Computed values

We ran DFT-LDA on a 5-layer stack of BN in Ab Bc Ab Ba Ac stacking (atomic planes listed from the bottom, A/B/C for anions and a/b/c for cations) (remark: not checked against measurements) and found that its lattice parameter fixed to that of the isolated monolayer is 2.489 angstrom, its dipole potential step (upper vacuum relative to lower vacuum) is 151.7 mV and its P_2D (out of plane, positive upward) is 1.343 pC/m.
We ran DFT-LDA on a 4-layer stack of H-MoTe2 in AbA BcB AbA BcB stacking (atomic planes listed from the bottom, A/B/C for anions and a/b/c for cations) (remark: not checked against measurements) and found that its lattice parameter fixed to that of the isolated monolayer is 3.465 angstrom, its dipole potential step (upper vacuum relative to lower vacuum) is -70.3 mV and its P_2D (out of plane, positive upward) is -0.622 pC/m.
We ran rev-vdW-DF2 on a 4-layer WS<sub>2</sub> slab with the stacking sequence AbA BcB CbC AcA (atomic planes listed from the bottom, A/B/C for anions and a/b/c for cations) (remark: not checked against measurements) and found that its lattice parameter fixed to that of the isolated monolayer is 3.170 angstrom, its binding energy per pair of adjacent layers is 22.62 meV Å⁻², its dipole potential step (upper vacuum relative to lower vacuum) is 0.0 mV and its P_2D (out of plane, positive upward) is 0.000 pC/m.
We ran DFT-LDA on 3L MoS<sub>2</sub> (AbA BaB AbA) (atomic planes listed from the bottom, A/B/C for anions and a/b/c for cations) (remark: not checked against measurements) and found that its lattice parameter fixed to that of the isolated monolayer is 3.120 angstrom, its dipole potential step (upper vacuum relative to lower vacuum) is 0.0 mV and its P_2D (out of plane, positive upward) is 0.000 pC/m.